* anticotunnite lithium oxide: HSE06 largest eigenvalue of the κ_l tensor at 300 K (HSE06 + BTE) 4.09 W m⁻¹ K⁻¹
* cubic NiSbSe (#198): r2SCAN width of the spectral range with hyperbolic behavior 0.00 eV, metric chroma (C*) 6, lightness L* 75, red–green coordinate a* 2, CIE b* -6, smallest eigenvalue of the plasma frequency tensor 2.93 eV
* Hf2CuSi2 (C2/m), (31-1) surface: r2SCAN specific surface energy 2.0 J/m²
* LiCrGeO4 (Imma): r2SCAN (remark: without scattering by spins) lattice contribution to the thermal conductivity along a at 300 K (Boltzmann transport, r2SCAN functional) 28.54 W m⁻¹ K⁻¹, κ_ph(300 K) parallel to b from the Peierls–Boltzmann equation at the r²SCAN level 24.55 W m⁻¹ K⁻¹, c-axis κ_lat at 300 K from first-principles Boltzmann transport (r²SCAN) 28.02 W m⁻¹ K⁻¹, isotope-pure κ_ph at T = 300 K, averaged over directions (BTE, r2SCAN) 27.82 W m⁻¹ K⁻¹, r2SCAN-BTE phonon thermal conductivity at 300 K, maximised over all directions 28.54 W m⁻¹ K⁻¹
* BaIn2I6 (R3): a photodiode's simulation (drift-diffusion, with HSE06's gap and AMSET on r²SCAN's bands) photodiode cut-off frequency 0.12 GHz, efficiency-bandwidth product 0.02 GHz, saturation photocurrent per unit area 19.7 A/cm², quantum efficiency η at λ = 355 nm 13 %
* orthorhombic Mn₅Ir (#65): r2SCAN (remark: the magnetic order is undecided) total magnetic moment per atom 0.5 μ_B/atom
* Cu2HgSiS4 (I-42m): HSE06 calculated direct band gap 1.65 eV, crystal density 5.15 g/cm3, ΔE vs. competing phases -29 meV atom⁻¹; vs experiment: Cu2HgSiS4 (orthorhombic, Pmn21): density 5.2271 g/cm³ (X-ray density)
* orthorhombic RbPd₅Sb₃ (#63): r2SCAN modulus of elasticity in shear 28 GPa, E 76 GPa